Computed values

[hybrid DFT (HSE06)] Zr3Pt2PdZn3(10-10) slab (space group #189), 12.4 Å slab: calculated band gap = 0.00 eV
[hybrid DFT (HSE06)] Ir4Rh (space group #12), Pt_{Rh}, 1/6 substitution: density of states within about 0.4 eV of the Fermi level = 0.774 states/eV per atom
[DFT (PBEsol)] Sc5CoAg4(101) slab (space group #123), 9.6 Å slab: surface energy = 1.47 J/m2
[vdW-DF] Ca6Sn2O (space group #225), V_{Sn}⁰, supercell of 36 atoms (remark: doubtful: a missing or small moment may come from starting with too little spin, or none): net spin moment of the cell = 0.000 μB, largest spin moment on one atom = 0.000 μB